Formula, Symmetry, System, Functional, Remark, Result, observed
LuMg₂, Fd3̄m, -, r2SCAN meta-GGA, -, phonon-limited resistivity at 300 K along the most conductive direction (r2SCAN) 18.20 μΩ cm, -
KGaSb4, Pnma, -, r2SCAN+rVV10, -, highest principal lattice thermal conductivity (LTC) at 300 K from an r2SCAN phonon BTE calculation 3.37 W/m-K; gain in phonon thermal conductivity at 300 K on removing isotope scattering (r2SCAN with a dispersion correction) 1.42 %, -
La₂O₉W₂, P1̄, -, r2SCANh, -, formation energy from the elements -3.0 eV per atom, formation enthalpy = -3707 kJ/mol
As₂BaCa₂O₈, R3̄, "gap: HSE06, wavelength: 589, thickness: 500", "r2SCAN with independent particles and HSE06's gap, where absorption reaches 1 per μm", "by direct transitions alone, 0.15 eV above the indirect gap", photon energy at which the absorption coefficient reaches 1 μm⁻¹ 6.17 eV, -
Co₃Cu₃O₁₂Te₂, I2₁3, -, "r2SCAN+U with independent particles and r2SCAN+U's gap, where absorption reaches 1 per μm", -, photon energy at which the absorption coefficient reaches 1 μm⁻¹ 1.78 eV, -
Al₅Se₈, F4̄3m, "gap: HSE06, wavelength: 193, period: 100, width: 30, height: 150", "PBEsol, with independent particles", -, 193 nm refractive index (RI) of the film 2.43; k_film(193 nm) 2.36, -
ilmenite-type CuO₃V, R3̄, -, r2SCAN meta-GGA, -, mean atomic volume 10 Å^3/atom, -
Hf₂IrMn₃, P6₃/mmc, -, r2SCAN meta-GGA, -, calculated band gap 0.0 eV, -
Nb₃Rh₇, C2/m, -, r2SCAN meta-GGA, -, bulk modulus 261 GPa, -
Au₃KSn₃, Pmmn, -, r2SCAN meta-GGA, -, "Ep,mid/Ep,max of the three principal plasma energies 0.89; α_sol (flat surface) 35 %; luminous transmittance in daylight (10 nm film) 21 %; −ε1/ε2 at 633 nm 0.44; spectral reflectance at 633 nm 65 %; difference in %R between polarizations (λ = 633 nm) 12 points", -
O₄PbZr, I4₁/a, -, PBE0, -, formation energy from the elements -2.1 eV per atom, -
CaGe₂Pt, Immm, -, r2SCAN meta-GGA, -, formation energy from the elements -0.8 eV per atom, -
AuPS₄, P1̄, -, HSE06 hybrid DFT, -, "calculated smallest direct band-gap energy Eg,dir 2.24 eV; calculated E_gap with SO coupling 1.81 eV", -
Ba₂Zn, I4/mmm, -, linear response in r2SCAN, -, electron-phonon coupling strength from r²SCAN with any correction for spin-orbit interaction 0.50, -
Be₂MgSe₃, Cmc2₁, "temperature: 900, bands: hse06, carriers: electrons, doping: 19", "derived from AMSET without the carriers' screening of phonons (r2SCAN's bands fitted to HSE06's, with spin-orbit coupling), and from the phonons' Boltzmann equation (r2SCAN+rVV10)", -, peak n-type ZT at 900 K with the lattice thermal conductivity scaled from 300 K 0.384, -
PRbSe₃, P3₁21, -, "HSE06 with spin-orbit coupling where it matters, at 300 K", -, density of states effective mass of holes calculated with the HSE06 hybrid functional 4.89 m_e, -